With r²SCAN-L, we obtain for Sc2Si (P6_3/mmc, hexagonal) a formation energy from the elements of -0.53 eV per atom.
Calculations on CdI2-type HfS2 (external pressure of 4.5 GPa) with PBEsol on HSE06 bands with spin–orbit coupling (remark: doubtful) yield a c-axis electron mobility at 300 K of 19.98 cm²/(V s).